Calculated properties

| Formula | Space group | System | Functional | Remark | Result |
|---|---|---|---|---|---|
| bare α-Al2O3(0001) | - | band of the umbrella of CH3 bonded to N (3 modes per cell) at the reacting site after the step SiMe2(NMe2)2 → SiMe2(NMe2)* + NMe2*, 1.4 nm² cell | rev-vdW-DF2 | such values missed their lab check in r2SCAN+rVV10; other bonds also changed, which the equation doesn't show; the product may have lower forms | harmonic wavenumber (intensity-weighted mean) 1389 cm-1 |
| zincblende zinc(II) selenide | F-43m, #216 | complex formed by aluminum incorporated on the zinc sublattice and a hydrogen interstitial, charge 0, C3v symmetry, local vibrational mode: the highest of 3, mainly a stretch of Al-H | DFT (r2SCAN) | - | harmonic wavenumber 1714 cm-1; harmonic wavenumber (64-site cell, one k-point) 1716 cm-1; harmonic wavenumber (D in place of the defect's H) 1229 cm-1 |
| a-InGaZnO4 (6.9 OH/nm²) | - | band of the O-H stretch of OH bonded to Ga and In (one mode per cell) at the reacting site before the step O-H* + O-AlMe2* → (O)2AlMe* + CH4 (earlier: AlMe3 monomer binds at O-H and loses Me as CH4), in-plane cell area of 1.2 nm² | r²SCAN+rVV10 | such values missed their lab check in r2SCAN+rVV10; one small patch, and a learned potential made the glass; noisy force constants | harmonic wavenumber 3808 cm-1; anharmonic wavenumber (Morse estimate) 3621 cm-1; harmonic wavenumber with D in place of H 2772 cm-1 |
| 2H-molybdenum(IV) sulfide | - | complex formed by nitrogen incorporated on the sulfur sublattice and rhenium incorporated on the molybdenum sublattice, 2H polytype, at the measured lattice, charge 0, Cs symmetry, local vibrational mode: the 2nd highest of 4 | hybrid DFT (HSE06) | - | harmonic wavenumber 568 cm-1 |
| pristine Ru(0001) slab | - | band of the antisymmetric deformation of CH3 bonded to Si (mixed with the antisymmetric deformation of CH3 bonded to Ru and Si; 2 modes per cell) at the reacting site before the step SiMe3* → SiMe2* + Me* (earlier: SiMe3(NMe2) dissociates at its bond to NMe2), in-plane cell area of 1.0 nm² | r²SCAN+rVV10 | such values missed their lab check in r2SCAN+rVV10 | harmonic wavenumber (intensity-weighted mean) 1439 cm-1; harmonic wavenumber with D in place of H 1041 cm-1 |
| hydroxylated monoclinic HfO2(001), with 7.6 bridging OH per nm² | - | band of the skeletal bend at Hf bonded to six O (mixed with the Mo-O stretch of O bonded to two Hf and Mo; skeletal bend at Mo bonded to Cl and five O; one mode per cell) at the reacting site before the step O-H* + O-MoO2Cl* → (O)2MoO2* + HCl (earlier: MoO2Cl2 binds at O-H and loses Cl as HCl), 1.1 nm² cell | DFT-PBEsol | such values missed their lab check in r2SCAN+rVV10; less sure, as it couples to atoms that were held | harmonic wavenumber 616 cm-1 |
| (0001)-oriented β-Si3N4 with 6.0 NH2 and 6.0 NH surface species per nm² | - | band of the N-H stretch of hydrogen-bonded NH2 bonded to Hf and Si (one mode per cell) at the reacting site before the step N-HfCl3* + NH3 → N-HfCl2(NH2)* + HCl (earlier: HfCl4 binds at N-H and loses Cl as HCl), in-plane cell area of 1.5 nm² | DFT-PBEsol | such values missed their lab check in r2SCAN+rVV10 | harmonic wavenumber 3163 cm-1 |
| a-SiO2 (4.1 OH/nm²) | - | band of the rock of CH3 bonded to C (mixed with the rock of CH3 bonded to N; the lower in wavenumber of 2 such; one mode per cell) at the reacting site after the step O-H* + (O)2Hf(NEtMe)2* → (O)3Hf(NEtMe)* + HNEtMe (earlier: Hf(NEtMe)4 binds at O-H and loses NEtMe as HNEtMe, then the grafted group loses NEtMe as HNEtMe to another O-H), in-plane cell area of 1.5 nm² | DFT-PBEsol | such values missed their lab check in r2SCAN+rVV10; one small patch, and a learned potential made the glass; the product may have lower forms | harmonic wavenumber 1056 cm-1 |
| cubic scandium(III) oxide | Ia-3, #206 | nitrogen incorporated on the oxygen sublattice, charge +2, C1 symmetry, local vibrational mode: the only one, mainly a stretch of O-N | HSE06 at r²SCAN's lattice | its lab check passed, but had no case like this | harmonic wavenumber 1120 cm-1 |
| beta-gallia | C2/m, #12 | complex formed by silicon incorporated on the gallium sublattice and zinc incorporated on the gallium sublattice, charge +1, at a 4-fold site of Ga, C1 symmetry, local vibrational mode: the 2nd highest of 4, mainly a stretch of O-Si | HSE06 at r²SCAN's lattice | its lab check passed, but had no case like this | harmonic wavenumber 884 cm-1 |
| bare Rh(111) | - | band of the antisymmetric C-H stretch of CH3 bonded to two Rh (one mode per cell) at the reacting site after the step OMe* → O* + CH3* (earlier: OMe is adsorbed alone), 1.0 nm² cell | DFT-PBEsol | such values missed their lab check in r2SCAN+rVV10; the product may have lower forms | harmonic wavenumber 3004 cm-1 |
| pristine Mo(110) slab | - | band of the twist of CH2 bonded to two Mo and N (one mode per cell) at the reacting site after the step NMe2* → MeN=CH2* + H* (earlier: NMe2 is adsorbed alone), in-plane cell area of 1.1 nm² | r²SCAN+rVV10 | such values missed their lab check in r2SCAN+rVV10; the product may have lower forms | harmonic wavenumber 1045 cm-1; harmonic wavenumber with D in place of H 786 cm-1 |